Calculated properties

- bare Ru(0001), reaction HfCp(NMe2)3 → C11H22HfN3* + H* (by C-H scission; HfCp(NMe2)3 = (cyclopentadienyl)tris(dimethylamido)hafnium) at a full inhibitor layer of 3-hexyne (bound by hexyne → C6H9* + ½ H2; 3.2 per nm²), less one molecule per cell,, 1.57 nm² cell: r²SCAN+rVV10 Bader charge of the reacting Ru atom at the transition state 0.08 e, Bader charge of the reacting C atom at the transition state 0.34 e, Bader charge of the reacting H atom at the transition state -0.13 e